Simulation summary

1. H_O in a stack of (010)-oriented m-HfO2 between (001)-oriented TiN electrodes with an O excess of 3.7 nm⁻², 2.0 Å from the electrode's outer plane at interface 1, at a site bonded to 2 Hf + 1 Ti, 9.4×10¹³ per cm²: hybrid DFT (HSE06) (remark: one site in one model; not checked against measurements) ΔEf at the gate-electrode Fermi level, H2 and O2 molecules as references 4.53 eV